Computed values

LDA run on ordered WSe1.5S0.5 (Cm) finished: direction-averaged hole mass m_h (harmonic mean) = 0.821 m_0